Calculated properties

We ran r2SCAN on a neutral Ru vacancy in Ca2RuIr3Si4 in P-4m2 (40-atom cell) and found that its density of states within about 0.4 eV of the Fermi energy is 0.431 states/eV per atom.
When a neutral Zr<sub>Sr</sub> center in Sr<sub>2</sub>ZrAlO<sub>6</sub> in Fm-3m (supercell of 30 atoms) is calculated with r²SCAN+D3(BJ), the density of states within about 0.4 eV of the Fermi energy is 0.384 states/eV per atom.
When a neutral Si vacancy (site 5 of 5) in Ge8Si5C3 in Cm (48-atom cell) is calculated with GFN1-xTB (tight binding), the density of states within about 0.4 eV of the Fermi energy is 0.225 states/eV per atom.
We ran HSEsol on Pb substituting for Bi in Pt2BiSe3 in R-3m (1 in 4) and found that its density of states within about 0.4 eV of the Fermi energy is 0.344 states/eV per atom.
We ran PBEsol on a Sn<sub>Bi</sub> center in LiRuBi<sub>2</sub>O<sub>6</sub> in P2<sub>1</sub>/c (sublattice concentration 1/8) (remark: not the ground state; doubtful: the moment doesn't fit the electron count, so bands are partly filled on this k-mesh) and found that its density of states within about 0.4 eV of the Fermi energy is 0.333 states/eV per atom, its spin polarization P close to the Fermi level is -18.67 %, its total spin moment m<sub>s</sub> of the cell is 9.884 μB and its highest spin magnetic moment among all atomic sites is 1.373 μB.
When GeSi8C3 in Pmm2 is calculated with LDA, the density of states within about 0.4 eV of the Fermi energy is 0.110 states/eV per atom.
When a Pt<sub>Ti</sub> center in L21 TiCo<sub>2</sub>Al (sublattice concentration 1/8) is calculated with r2SCAN, the density of states within about 0.4 eV of the Fermi energy is 0.343 states/eV per atom, the spin polarization P close to the Fermi level is 64.54 % and the highest spin magnetic moment among all atomic sites is 1.115 μB.
When a neutral V<sub>In</sub> center in MgRhIn<sub>2</sub> in Cmcm (supercell of 24 atoms) is calculated with HSE06, the density of states within about 0.4 eV of the Fermi energy is 0.312 states/eV per atom.
When MoCo<sub>5</sub>PtAl in Amm2 is calculated with HISS, the density of states within about 0.4 eV of the Fermi energy is 0.317 states/eV per atom, the spin polarization P close to the Fermi level is -16.79 % and the highest spin magnetic moment among all atomic sites is 1.926 μB.
When Ti2Ge in P4/nmm is calculated with optB86b-vdW, the density of states within about 0.4 eV of the Fermi energy is 0.923 states/eV per atom.
We ran SCAN on a Cd<sub>Ga</sub> center (site 2 of 4) in In<sub>4</sub>Ga<sub>4</sub>N<sub>7</sub>As in Pm (25% Cd substitution) and found that its density of states within about 0.4 eV of the Fermi energy is 0.101 states/eV per atom.
We ran LDA on a neutral Os<sub>Cl</sub> center in a sheet of OsO<sub>2</sub>Cl<sub>2</sub> (supercell of 20 atoms) and found that its density of states within about 0.4 eV of the Fermi energy is 0.707 states/eV per atom.
We ran BEEF-vdW on a neutral Zn vacancy in Pt2CuZn in R-3m (36-atom cell) and found that its density of states within about 0.4 eV of the Fermi energy is 0.466 states/eV per atom.
When cubic Nb<sub>3</sub>Sn is calculated with AM05, the density of states within about 0.4 eV of the Fermi energy is 1.177 states/eV per atom.
We ran PBEsol on ordered LaCd<sub>0.5</sub>Hg<sub>0.5</sub>Si in C2 and found that its density of states within about 0.4 eV of the Fermi energy is 0.602 states/eV per atom.
We ran r²SCAN+D3(BJ)-ATM on a neutral Ge<sub>i</sub> center in Sc<sub>3</sub>Ge<sub>4</sub> in Cmcm (supercell of 42 atoms) and found that its density of states within about 0.4 eV of the Fermi energy is 0.339 states/eV per atom.